With r²SCAN+rVV10, we obtain for antipolar orthorhombic (Pbca) HfO₂ doped with 3.12 cat.% Be, charge-compensated by oxygen vacancies on 1.56% of the O sites (in-plane lattice fixed to the polar phase's (111) plane at -2% biaxial strain, most stable orientation of this phase, one Hf₃₁BeO₆₃ special quasirandom structure) an effective number of nearest neighbors of Be of 3.0, a mean bond length at Be sites of 1.573 Å, an effective number of nearest neighbors of Hf of 6.7, a mean bond length at Hf sites of 2.116 Å, an effective number of nearest neighbors of O of 3.3 and a mean bond length at O sites of 2.090 Å.